DFT results

HSE06 ΔSCF on r²SCAN geometries gives a Zn atom (neighbours O at 1.96, 1.97 and 1.98 Å; H at 1.64 Å; nearest metal Zn at 2.73 Å; 1.64 Å from the defect) at an O vacancy holding two H (charge 0; as two H on metals; the missing O was bonded to 1 Ga and 3 Zn; nearest metals Zn at 1.9 Å, Zn at 2.0 Å, Zn at 2.5 Å, Ga at 3.2 Å and Zn at 3.3 Å) in amorphous In-Ga-Zn-O (In:Ga:Zn = 2:1:3) (remark: not checked against measurements; a learned potential made the glass) a Zn 2p chemical shift in binding energy, referenced to the average of all Zn sites in the defect-free film of -0.12 eV.
TASK on r²SCAN geometries gives In_Zn-doped cubic ZnS (F-43m) at 3.12% Zn-site occupancy (8.0×10^20 cm^-3) (neutral dopants in a periodic supercell, undoped r2SCAN lattice parameters, without SOC) (remark: not checked against measurements) a supercell magnetic moment per dopant atom of 1 μB, a magnetic moment of the indium atom of 0.21 μB and a magnetic moment on the ligands of In of 0.36 μB.
PBEsol ΔSCF on r²SCAN+rVV10 geometries predicts that a surface Si atom (bonded to Co, and to O and 2 Cl of the adsorbate; 1.2 Å above the adsorbate-free surface's top heavy atom) beside reacted WOCl4 (split into Cl2OW (on Co and Si), Cl (on Si) and Cl (on Co and Si)) on adsorbate-free (111) surface of CoSi2 with Si/Co/Si as its top three atomic layers (coverage = 0.91/nm2) (remark: its lab check passed, but had no case like this; other products may be lower) has a binding energy of the Si 2p3/2 photoemission line (zero at the Fermi level, calibrated using one measured line) of 101.02 eV and a Si 2p3/2 BE shift from the substrate signal of 1.44 eV.
r²SCAN ΔSCF gives an O atom (neighbours Ga at 1.90 Å (which has 4 O), Zn at 2.03 Å (4 O), In at 2.08 Å (4 O), In at 2.41 Å (5 O); 2.58 Å from the defect) at an O vacancy (charge +2; the missing O was bonded to 4 In; nearest metals In at 2.0 Å, In at 2.3 Å, In at 2.3 Å, In at 2.4 Å and Ga at 3.8 Å) in amorphous In-Ga-Zn-O (In:Ga:Zn = 2:3:1) (remark: not checked against measurements; a learned potential made the glass; includes a lasting rearrangement of the glass; without the cell's charged background, about 0.2 eV higher per unit of positive charge) an O 1s chemical shift in binding energy, referenced to the average of all O sites in the defect-free film of 0.79 eV.
r²SCAN+rVV10 gives the band of the up-and-down vibration of H bonded to three Ru (one mode per cell) at the reacting site after the step Et* → CH2=CH2* + H* (earlier: Et is adsorbed alone) on uncovered (0001) face of ruthenium (computational cell 1.0 nm² in area) (remark: not checked against measurements; the product may have lower forms) a per-cell infrared absorption intensity for light polarized normal to the surface of 0.1 km/mol.
DD-RSH-CAM gives a B atom occupying a Te lattice site in tellurobismuthite (dibismuth tritelluride) (at the 6c lattice site, which has 3 bismuth and 2 tellurium atoms as neighbours (mean distance 3.36 Å)) (remark: spin-orbit coupling matters here, and is left out; a charge may not be stable; this method missed its lab check) a (−/4+) charge transition level above the VBM of 0.27 eV and a (−/4+) charge transition level below the CBM of 0.42 eV.
HSE06 ΔSCF gives an O atom (bonded to 3 Al at 1.76 to 1.80 Å; 1.9 Å into the amorphous Al2O3 from the interface) in a stack of amorphous Al2O3/amorphous InGaZn4O7 heterostructure (remark: atoms' shifts narrowly missed their lab check; one small model of the interface) an O 1s XPS peak shift towards higher binding energy from the average position inside the amorphous Al2O3 of 0.85 eV.
HSE06 on r²SCAN geometries gives an O atom (bonded to 1 In and 3 Zn; 3.68 Å from the defect) at interstitial H (charge -1; as H on metal; nearest metals Zn at 1.7 Å, Zn at 1.7 Å, Zn at 2.6 Å, Zn at 2.7 Å and Zn at 2.9 Å) in amorphous indium-zinc oxide (1:2 In:Zn) (remark: such values missed their lab check; a learned potential made the glass; usually not the lowest form at this charge; includes a lasting rearrangement of the glass) a ¹⁷O NMR quadrupolar coupling parameter C_Q of -1.28 MHz.
r²SCAN on r²SCAN+rVV10 geometries gives 2H-stacked MoSe2 (P63/mmc) in which bromine substitutes for 2.08% of the selenium atoms (impurity density 6.7×10²⁰ cm⁻³) (non-SOC calculation, bulk layered phase, ordered array of charge-neutral dopants, undoped lattice constants from r2SCAN+rVV10) (remark: not checked against measurements; the sampled k-points may miss some valleys) a Fermi level referenced to the CBM in the charged, jellium-compensated undoped cell with as many conduction electrons of 0.133 eV.
r²SCAN predicts that an extra Ta atom in amorphous fluorosilicate glass (SiOF) with 7% F (total charge +2, EF halfway between the band edges, sample mean over cells with the metal at each cell's lowest-energy site) (remark: not checked against measurements; the glass is a bond-switching model) has a formation energy in the Ta-rich limit (bulk Ta reference) of 5.34 eV and a solution energy relative to a free Ta atom of -2.58 eV.
r²SCAN on HSE06 geometries gives Tc on Sn's site in rutile SnO2 (space group P42/mnm) (charge +2, spin 1/2, about D2h symmetry, nucleus: Sn with 6 O at 2.04 to 2.14 Å, 3.21 Å from the atom with the most spin, mean of 2 alike) a site spin magnetisation (Voronoi-cell integration) of 0.019 electrons.
rev-vdW-DF2 on r²SCAN+rVV10 geometries predicts that one H2O molecule on free-standing monolayer h-BN with a four-atom hole (one N and its three neighbours) whose 6 rim atoms each carry one H (remark: r2SCAN+rVV10 missed its lab check on the few such cases measured) has an E_ads (physisorption, negative = bound) of -0.360 eV.
ωB97M-V/SMD//B3LYP-D4 predicts that the third transition state in the aqueous cleavage of the In-O bond of In(OH)2(H2O)-OGa(OH)2(H2O) (a cluster model of an oxide of In, Ga, Zn or Sn, such as IGZO or ITO) by H2O2 (keeping its O-O bond) (3 further explicit waters, etchant at 1 mol/L, a path on which the metal first binds the new group; at this point: In-O breaks) has an In-O WBO (bond to leaving group) of 0.10.
HSE06//r²SCAN+rVV10 predicts that the removal of one surface atom as SiBr4(g) on Br/Si0.5Ge0.5(100)-p(2×2) (buckled dimers) at 8.2 Br nm⁻², from the clean surface (periodic surface cell, 1.23 nm² in area) (remark: not checked against measurements; a rebuilt layer, which a real surface needn't reach; an upper bound; one random arrangement of the alloy) has a minimum removal energy over the sites sampled, any ligands coming from the surface of 2.03 eV.
optB88-vdW//rev-vdW-DF2 gives AlHF(a) → AlF(a) + H(a) on the Al-terminated (100) face of NiAl (remark: the same calculation in rev-vdW-DF2 missed its lab check) a transition-state energy relative to the adsorbed reactant of 0.38 eV.
r²SCAN+rVV10 with PBEsol's Born charges and ε∞ gives the perovskite polymorph of GdScO3 ((111) film biaxially strained by -2%, P21/c structure, pseudo-cubic cell with a ≤ b ≤ c, single domain, clamped at constant strain, 0 K) (remark: not checked against measurements) an orientationally averaged static dielectric constant of 24.0, a static out-of-plane permittivity of 24.7, a zero-frequency relative permittivity along a of 25.6, a static permittivity εb of 23.2 and a c-axis static dielectric constant of 23.2.
HSE06 on r²SCAN+rVV10 geometries predicts that antipolar orthorhombic Pbca ZrO2 with a barium cation fraction of 6.25% and a compensating oxygen-vacancy concentration of 3.12% of O sites (film constrained in plane to the (111) net of the polar phase, biaxially strained by +2%, own lowest-energy orientation, alloy modeled by one Zr30Ba2O62 SQS) (remark: not checked against measurements; the polar phase is strongly distorted) has a HOMO energy relative to the polar Pca2_1 film, anion-aligned of -0.18 eV and a ΔEC relative to the polar Pca21 film (aligned at the anions) of -0.12 eV.
r²SCAN gives B on Al's site next to a vacancy of N in wurtzite AlN (space group P63mc) (charge +3, Cs symmetry, atom: the defect's B, with 3 N as neighbours) a maximum eigenvalue of the atom's 3×3 on-site Hessian block (all other atoms frozen) of 27.8 eV/Å², a middle eigenvalue of the on-site force-constant matrix with all other atoms held fixed of 26.2 eV/Å² and a minimum principal value of the onsite force-constant tensor Φii (all other atoms clamped) of 19.0 eV/Å².
DD-PBE0 on r²SCAN geometries gives an extra Mo atom in amorphous Ge2As3Se5 (charge +1, mean over cells) (remark: not checked against measurements; a learned potential made the glass; the guest binds to a flaw of the glass in some cells) a migration energy barrier to a distance of 10 Å, referenced to the lowest site of 1.97 eV.
rev-vdW-DF2 gives the reaction AlH2Cl* → AlHCl* + H* on Al/Cu-terminated η2-CuAl(001) (axes b < c < a) (remark: this method puts whole depositions too far uphill) a surface reaction energy ΔE, each adsorbate in its own cell of 0.17 eV.
rev-vdW-DF2 on r²SCAN+rVV10 geometries gives the reaction Al-O + HF → Al-F + H-O of one molecule with one Al-O bond in a-MgAl2O4 (for cleavage of an individual 1.84 Å Al–O bond chosen for a low-lying transition state, target Al bearing 5 O, departing O shared by 2 Al and 1 Mg at 94° and 141° to that bond) (remark: the same calculation in r2SCAN+rVV10 missed its lab check on reaction energies; a learned potential made the glass; other bonds change too; the search is unsure in glasses with a metal; the attacked bond doesn't fully break) an overall reaction energy from the free gas molecule and guest-free glass to the product (negative if downhill) of -1.19 eV.
rev-vdW-DF2 predicts that the band of the symmetric C-H stretch of CH3 bonded to Si (3 modes per cell) at the reacting site after the step SiHMe3 → SiMe3* + H* on uncovered (111) face of iridium (computational cell 1.0 nm² in area) (remark: such values missed their lab check in r2SCAN+rVV10; the product may have lower forms) has an intensity-weighted harmonic frequency ΣI_iω_i/ΣI_i of 2899 cm⁻¹.
r²SCAN predicts that RuO2 (space group P42/mnm) (rutile-type structure, in shear on (001) along [010], other stresses relaxed) has a d(Ru–O) of the most stretched bond at shear strain γ = 35% of 2.085 angstrom, a d(Ru–O) of the most stretched bond at shear strain γ = 35.9% of 2.075 angstrom, a d(Ru–O) of the most stretched bond at shear strain γ = 36.8% of 2.056 angstrom and a d(Ru–O) of the most stretched bond at shear strain γ = 38.5% of 2.028 angstrom.
r²SCAN gives O diffusion along the coincidence-site-lattice interface between Cu(111) and Ru(0001) (commensurate 13:12 supercell, rotated 16.1°, with Ru strained -2.7%/-2.7%) (remark: this method missed its lab check; an idealized interface) an energy barrier for interstitial oxygen migration parallel to [-101] of 1.05 eV and an energy barrier for interstitial oxygen migration parallel to [1-21] of 1.05 eV.